Computed values

crystal, space group, system, theory, result
Ba₄PdSeI₂, P2/m, "V_Ba⁰ defect (next to 3 I, 1 Pd and 2 Se), calculated in a cell of 32 atoms", DFT-PBEsol, density of states within about 0.4 eV of the Fermi level 0.650 states/eV per atom
Y-Ir-Sn compound YIrSn, Pnma, "Pt_Ir defect, 1-in-8 replacement", DFT (r2SCAN), substitution energy -0.77 eV
W-Zn-Al compound WZnAl₂, I4̄m2, "(100) slab, 3.7 Å slab", SCAN+rVV10, density of states within about 0.2 eV of the Fermi level 0.583 states/eV per atom
potassium hexafluoroarsenate (KAsF₆), R3̄m, "(112̄0) slab, 7.5 Å slab", HISS, electron affinity 2.69 eV